DFT results

compound, space group, case, theory, remark, result
tetragonal LaAg2Si2, I4/mmm, cell and coordinates from the r²SCAN meta-GGA, LAK, -, "a-axis ρ₀λ figure of merit in the constant-mean-free-path approximation 21.9 ×10⁻¹⁶ Ω m²; ρ₀λ product along c (constant mean free path approximation) 19.2 ×10⁻¹⁶ Ω m²; ρλ product (constant mean free path, from the direction-averaged conductivity) 20.9 ×10⁻¹⁶ Ω m²"
InTaS2, P63/mmc, r2SCAN structure, GGA-PBEsol, "without dispersion, so weakly bound layers or chains may lie too far apart", "a-axis ρ₀λ figure of merit in the constant-mean-free-path approximation 19.4 ×10⁻¹⁶ Ω m²; ρ₀λ product along c (constant mean free path approximation) 35.3 ×10⁻¹⁶ Ω m²; ρλ product (constant mean free path, from the direction-averaged conductivity) 22.8 ×10⁻¹⁶ Ω m²"
cubic Li2RhAl, F-43m, cell and coordinates from the r²SCAN meta-GGA, LAK, -, ρλ at constant λ 9.48 ×10⁻¹⁶ Ω m²
orthorhombic LuSn2, Cmcm, "geometry optimized at the r²SCAN level, axis convention c < a < b", GGA-PBEsol, -, "a-axis ρ₀λ figure of merit in the constant-mean-free-path approximation 15.8 ×10⁻¹⁶ Ω m²; ρ₀λ product along b (constant mean free path approximation) 18.9 ×10⁻¹⁶ Ω m²; ρ₀λ product along c (constant mean free path approximation) 11.4 ×10⁻¹⁶ Ω m²; ρλ product (constant mean free path, from the direction-averaged conductivity) 14.7 ×10⁻¹⁶ Ω m²"